First-principles data

compound & system & method & remark & result \\
\hline
reactant complex of the gas-phase reaction Ru(tmm)(CO)2 + Si(CH3)(OSiH3)3 → Ru(Si(OSiH3)3)(CH3)(tmm)(CO)2 & singlet; second reactant: a molecular model of a methyl; surface modeled: a low-k organosilicate; tmm: trimethylenemethane & ωB97X-D3(BJ) & - & S − ΣS(free reactants) at 298 K, 1 bar -204.5 J/(mol K); length of the additional Ru-Si bond between the two reactants 2.43 Å; MBO of the extra Ru–Si bond between the two reactants 0.62; length of the additional Ru-H bond between the two reactants 1.64 Å; MBO of the extra Ru–H bond between the two reactants 0.49; length of the additional C-Si bond between the two reactants 2.85 Å \\
gaseous ZnCl(OiPr)⁺ & doublet, cation of: chloro(isopropoxo)zinc & ωB97X-D3(BJ) & the ion is at best metastable & zero-point energy correction 2.643 eV \\
otherwise H-covered Si(001)-2×1 & reaction GeH4(g) → GeH3* + H* (dissociative adsorption; GeH3 goes to the Ge atom and H to the Si atom) at the two atoms of one dimer (bare Si and bare Ge), 2.36 nm² cell & ωB97M-V//r2SCAN+rVV10 with a CCSD(T) cluster correction & r2SCAN+rVV10 missed its lab check on barriers & E$_{a}$ (relative to the adsorbed state) 0.49 eV; energy of the transition state above the separated reactants 0.14 eV; reverse barrier height E$_{b}$,rev 2.49 eV \\
amorphous InGaZnO$_{4}$ surface with an OH density of 6.9 nm⁻² & reaction O-H* + O-Si(SiCl3)Cl2* → (O)2Si(SiCl3)Cl* + HCl (later ligand exchange; following O-H* + Si2Cl6 → O-Si(SiCl3)Cl2* + HCl; the grafted Si is bonded to one O of the surface; SiCl3 = trichlorosilyl), 1.16 nm² surface cell & r2SCAN+rVV10 & may be largely strain; one patch of a glass that a learned potential made & Si-O internuclear distance across the new bond in the optimized product structure 1.60 Å \\
gas-phase dissociation SiF3(acac) → SiF3 + acac & acac: acetylacetonato & ωB97M-V//ωB97X-D3(BJ) & not checked against measurements & bond dissociation energy (BDE) at 0 K 4.83 eV \\
amorphous mixed oxide of indium, gallium and zinc in the atomic proportions 1:2:1 & O atom (bonded to 2 In and 1 Ga; 3.21 Å from the defect) at an O vacancy holding one H (charge +1; as H on metal; the missing O was bonded to 1 In, 2 Ga and 1 Zn; nearest metals Ga at 1.8 Å, In at 2.0 Å, Ga at 2.5 Å, Zn at 2.6 Å and Ga at 3.7 Å) & HSE06 on r2SCAN geometries & such values missed their lab check; a learned potential made the glass & ¹⁷O NMR quadrupolar coupling parameter C_Q 4.54 MHz \\
wurtzite-type Al$_{0.67}$Sc$_{0.33}$N containing Hf at 12.5% of cation sites and charge-balancing cation vacancies at 4.17% of cation sites & no applied stress, one SQS realization with cell contents Al$_{24}$Sc$_{16}$Hf$_{6}$N$_{48}$, uniformly poled (one domain) & r2SCAN & the same calculation in r2SCAN+rVV10 missed its lab check & piezoelectric strain coefficient d$_{31}$ -13.9 pm/V; piezoelectric strain coefficient d$_{15}$ -1.0 pm/V \\
amorphous mixed oxide of indium, gallium and zinc in the atomic proportions 2:1:2 & Zn atom (bonded to 4 O at 1.90 to 2.08 Å) (the lower in coupling of 2 such), melt-quench model no. 4, without defects & r2SCAN with semicore states & such values missed their lab check; a learned potential made the glass; the sign means little, as η is near 1 & ⁶⁷Zn quadrupole coupling C_Q (eQV_zz/h) 25.4 MHz \\